Q: What does r2SCAN molecular dynamics give for one impact of a neutral 50 eV Ar atom on chlorinated HfO<sub>2</sub>(-111) (monoclinic) with 2.3 terminal Cl and 6.9 bridging Cl per square nanometre (θ<sub>i</sub> = 0°, aim point 0.1 Å off the centre of the largest gap between the top atoms, impact parameters 0.14 Å to O (0.6 Å below the top) and 1.89 Å to Hf (0.1 Å below the top), T = 0 K, depth zero at the host's topmost atom and positive inward) (remark: one trajectory, not a mean)?
A: The gain in potential energy (at 0.8 fs) is -0.02 eV, the gain in potential energy (at 5 fs) is 0.04 eV, the gain in potential energy (at 9.2 fs) is 0.47 eV, the gain in potential energy (at 13.4 fs) is 1.91 eV, the gain in potential energy (at 17.7 fs) is 4.63 eV and the gain in potential energy (at 22.2 fs) is 7.62 eV.

Task: estimate the r2SCAN molecular dynamics result for the recoil ejection of OH from the surface of hydroxylated α-Al2O3(0001), with 5.1 terminal OH and 5.1 bridging OH per nm² (6.835 eV center-of-mass recoil of OH along the outward normal, with its O atom 0.61 Å below the highest atom and 1 O-Al bond to the substrate, cell area 1.37 nm², T = 0 K, one trajectory).
Answer: gain in potential energy (at 6.39 fs) 1.68 eV, gain in potential energy (at 14.08 fs) 3.40 eV, gain in potential energy (at 23.03 fs) 4.64 eV, gain in potential energy (at 36.53 fs) 5.58 eV and gain in potential energy (at 51.53 fs) 5.94 eV

Q: What does r2SCAN molecular dynamics give for the recoil ejection of Si(CH3)3 from the surface of α-cristobalite SiO<sub>2</sub>(101), 2.4 nm⁻² OSiMe3 + 2.4 nm⁻² OH (9.128 eV center-of-mass recoil of Si(CH<sub>3</sub>)<sub>3</sub> along the outward normal, with its Si atom 2.25 Å below the highest atom and 1 Si-O bond to the substrate, cell area 1.63 nm², T = 0 K, one trajectory)?
A: The gain in potential energy (at 122.8 fs) is 6.39 eV and the gain in potential energy (at 148.3 fs) is 6.31 eV.

Q: What does r2SCAN molecular dynamics give for one impact of a neutral 50 eV Ar atom on (100)-oriented silicon with 10.2 × 10¹⁴ chlorine atoms/cm² added to its bare p(2×2) asymmetric-dimer surface (θ<sub>i</sub> = 0°, aim point 0.1 Å off the centre of the largest gap between the top atoms, impact parameters 0.29 Å to Cl (1.1 Å below the top) and 0.60 Å to Si (3.0 Å below the top), T = 0 K, depth zero at the host's topmost atom and positive inward) (remark: one trajectory, not a mean)?
A: The gain in potential energy (at 35.3 fs) is 4.12 eV, the gain in potential energy (at 52.4 fs) is 15.80 eV, the gain in potential energy (at 123.2 fs) is 28.13 eV, the gain in potential energy (at 206.6 fs) is 25.15 eV, the gain in potential energy (at 290.3 fs) is 21.84 eV and the gain in potential energy (at 374.3 fs) is 20.20 eV.